Formula; System; Method; Remark; Highest filled level relative to the wurtzite film's (aligned at the anions) [eV]; Lowest empty level relative to the wurtzite film's (aligned at the anions) [eV]
AlN:Ca,Zr (16.7 and 16.7 cat%, respectively), layered hexagonal structure with the layers fixed flat; pinned to the wurtzite polymorph's (0001) surface mesh, biaxial in-plane strain of -1%, cation disorder from a single Al₃₂Ca₈Zr₈N₄₈ SQS; HSE06 on r2SCAN+rVV10 geometries; not checked against measurements; 0.25; -0.25
AlN:Mg,Ta (25 and 12.5 cat%, respectively), layered hexagonal structure with the layers fixed flat; pinned to the wurtzite polymorph's (0001) surface mesh, biaxial in-plane strain of -3%, cation disorder from a single Al₃₀Mg₁₂Ta₆N₄₈ SQS; HSE06 on r2SCAN+rVV10 geometries; not checked against measurements; 0.27; -0.59
layered hexagonal phase of AlN with silicon on 6.25% of the cation sites and a compensating cation-vacancy concentration of 2.08% of those sites, constrained to stay flat; pinned to the wurtzite polymorph's (0001) surface mesh, biaxial in-plane strain of -2%, cation disorder from a single Al₄₄Si₃N₄₈ SQS; HSE06 on r2SCAN+rVV10 geometries; not checked against measurements; -0.04; 0.54
layered hexagonal phase of Al₀.₇₅Sc₀.₂₅N with silicon on 6.25% of the cation sites and a compensating cation-vacancy concentration of 2.08% of those sites, constrained to stay flat; pinned to the wurtzite polymorph's (0001) surface mesh, biaxial in-plane strain of +2%, cation disorder from a single Al₃₂Sc₁₂Si₃N₄₈ SQS; HSE06 on r2SCAN+rVV10 geometries; not checked against measurements; 0.65; -0.24
AlN:Y (33.3 cat%), layered hexagonal structure with the layers fixed flat; pinned to the wurtzite polymorph's (0001) surface mesh, biaxial in-plane strain of +2%, cation disorder from a single Al₃₂Y₁₆N₄₈ SQS; HSE06 on r2SCAN+rVV10 geometries; not checked against measurements; 0.90; -0.35
AlN:Ca,Ti (16.7 and 16.7 cat%, respectively), layered hexagonal structure with the layers fixed flat; pinned to the wurtzite polymorph's (0001) surface mesh, biaxial in-plane strain of +3%, cation disorder from a single Al₃₂Ca₈Ti₈N₄₈ SQS; HSE06 on r2SCAN+rVV10 geometries; not checked against measurements; 0.44; -0.57